Task: estimate the r2SCAN meta-GGA result for the (100) surface of Ca2CdAsBi in Cmc21 (4.5 Å film).
Answer: ionization potential 3.86 eV

Task: estimate the vdW-DF2 result for S substituting for Se (site 1 of 2) in Ag2Ga2Se3Te in C2 (1 in 12).
Answer: substitution energy -0.28 eV

Q: What does PBEsol+DMFT give for CsRbMn2Br6 in P-6m2 (remark: not the ground state)?
A: The largest lasting moment of a d shell in the paramagnet is 4.860 μB and the largest instantaneous moment of a d shell is 4.874 μB.

Q: What does DFT-LDA give for the (10-10) surface of trigonal Rb2AgRhCl6 in P-3m1 (12.0 Å thick film) (remark: doubtful: it includes the strain energy of another functional's geometry)?
A: The surface energy is 0.19 J/m².

Task: estimate the DFT-LDA result for trigonal InAl2As3 in P3m1.
Answer: theoretical widest gap near the Fermi level 0.665 eV and theoretical gap between filled and empty levels 0.665 eV

Q: What does SevenNet-0 (machine-learned potential) give for the (11-20) surface of rhombohedral MgVN2 in R-3m (7.2 Å thick film)?
A: The surface energy is 1.25 J/m².

Task: estimate the r2SCAN+rVV10 result for hexagonal Sc3Hf3MnTe2 in P-62m (remark: doubtful).
Answer: orbital moment of the most magnetic element -0.034 μB

Task: estimate the HSE06 hybrid DFT result for cubic K4Ta3NbO12 in Im-3m.
Answer: theoretical widest gap near the Fermi level 3.333 eV and theoretical gap between filled and empty levels 3.333 eV

Q: What does r2SCAN meta-GGA give for the (101) surface of tetragonal Cs2IrCl4Br2 in I4/mmm (11.9 Å thick film)?
A: The net magnetic moment is 0.11 μB per atom.

Q: What does r2SCAN meta-GGA give for the (010) surface of monoclinic FeCo6Ga3 in P21/m (6.0 Å thick film)?
A: The density of states within about 0.2 eV of the Fermi level is 0.556 states/eV per atom, the spin polarisation near the Fermi level is -27.54 % and the largest spin moment on one atom is 3.130 μB.

Task: estimate the r2SCAN meta-GGA result for a Mo-on-Ti substitution (site 1 of 2) in D024 TiPt3 in P63/mmc (site fraction 1/8).
Answer: density of states within about 0.4 eV of the Fermi level 0.578 states/eV per atom

Q: What does DFT (PBEsol) give for orthorhombic Co4Ru2NiPdCu6 in Amm2?
A: The formation energy is 0.12 eV per atom.

Q: What does r2SCAN meta-GGA give for rhombohedral Ba2LaRuO6 in R-3 (remark: not the ground state)?
A: The lattice constant a is 6.087 Å and the lattice constant c is 14.67 Å.

Q: What does DFT (PBEsol) give for monoclinic KEuPdO3 in C2/m?
A: The net magnetic moment is 1.00 μB per atom.

Task: estimate the r2SCAN+rVV10 result for the (110) surface of cubic MnNi2Zn in Fm-3m (8.0 Å thick film).
Answer: work function 4.69 eV

Task: estimate the PET-OMAD-S (machine-learned potential) result for triclinic TiAuZnGa in P-1.
Answer: bulk modulus 123 GPa

Task: estimate the r2SCAN+rVV10 result for a Mn-on-Al substitution (next to 1 C and 3 N) in rhombohedral Al8C3N4 in R-3m (site fraction 1/24).
Answer: density of states within about 0.4 eV of the Fermi level 0.109 states/eV per atom, spin polarisation near the Fermi level 44.95 % and largest spin moment on one atom 3.457 μB

Q: What does PET-MAD-S 1.6 (machine-learned potential) give for tetragonal SrPd2GaSi in P4/nmm?
A: The bulk modulus is 94 GPa.

Q: What does DFT-LDA give for an ultrathin sheet of monoclinic TaMoS2Se2 in P2/m (1-layer-thick film) (remark: doubtful)?
A: The work function is 6.12 eV.

Task: estimate the vdW-DF3-opt2 result for a Hg-on-Zn substitution in tetragonal Sc6ZnIn in P4/mmm (site fraction 1/4).
Answer: density of states within about 0.4 eV of the Fermi level 1.421 states/eV per atom

Q: What does r2SCAN meta-GGA give for InO in I4/mmm?
A: The shear modulus (Hill average) is 26.74 GPa, the Young's modulus (Hill average) is 73.43 GPa, the elastic constant C11 is 119.1 GPa, the elastic constant C12 is 109.5 GPa, the elastic constant C13 is 58.91 GPa and the elastic constant C33 is 174.0 GPa.

Q: What does MS-B86bl give for neutral La on the Al site (site 1 of 3) in tetragonal La2AgCu3Al4 in P-4m2 (simulation box of 30 atoms)?
A: The density of states within about 0.4 eV of the Fermi level is 0.607 states/eV per atom.

Task: estimate the HSE06 hybrid DFT result for the (110) surface of tetragonal La2IrPd in P4/mmm (10.1 Å thick film) (remark: doubtful: it includes the strain energy of another functional's geometry).
Answer: surface energy 0.74 J/m²

Q: What does r2SCAN+rVV10 give for Sn3GeO6 in R3?
A: The onset of strong absorption (10 per μm) is 3.322 eV, the reflectance at 589 nm is 14.52 %, the refractive index at 589 nm is 2.232, the extinction coefficient at 589 nm is 0.000, the refractive index at 193 nm is 1.830 and the extinction coefficient at 193 nm is 0.781.